We ran PBE on a neutral Ga vacancy defect (next to 1 Ga, 2 S and 1 Se) in a sheet of Ga2SeS (36-site supercell) and found that its vertical distance between the top and bottom atoms is 5.061 Å, its avg. 1NN radial relaxation around the defect (+ outward, − inward) is -0.246 Å and its maximum host-atom displacement is 1.334 Å.
When a neutral Nb-on-Se antisite in a sheet of NbSe2 (36-atom cell) is calculated with PBEsol, the vertical distance between the top and bottom atoms is 3.825 Å, the avg. 1NN radial relaxation around the defect (+ outward, − inward) is 0.005 Å and the maximum host-atom displacement is 0.262 Å.
When an As atom occupying a Se lattice site in a sheet of Mo2S2SeTe (16.7% As doping) is calculated with PBE, the vertical distance between the top and bottom atoms is 3.454 Å, the average distance from the impurity site to the 3 nearest atoms is 2.582 Å and the ΔA_atom/A_atom is 0.741 %.
When a neutral Te vacancy defect in a sheet of Pt2Se3Te (24-site supercell) is calculated with PBEsol, the vertical distance between the top and bottom atoms is 7.630 Å, the avg. 1NN radial relaxation around the defect (+ outward, − inward) is -0.008 Å and the maximum host-atom displacement is 0.143 Å.